Simulation summary

Crystal, Symmetry, System, Method, Remark, Result
Fe2CoPd, P-6m2, -, SevenNet-0 (machine-learned potential), -, frequency of the lowest Γ-point optical mode (negative values denote imaginary frequencies) 42.15 cm-1
Hf8Si7Ge, C2/m, -, PET-MAD-S 1.6 (machine-learned potential), doubtful: it relaxed to a cell whose proportions differ from the given one's by over 8%, heat of formation -0.47 eV/atom
BiSbSTe2, Pm, +0.75% (001) biaxial strain, B3LYP, -, "theoretical direct gap E_g,dir 1.093 eV"
germanium nitride, P31c, [0001] axis strained uniaxially by +1%, PET-OMat-S+D3(BJ) (machine-learned potential), -, strain-induced change in total energy 1.015 meV atom⁻¹; tension-positive uniaxial stress 2.626 GPa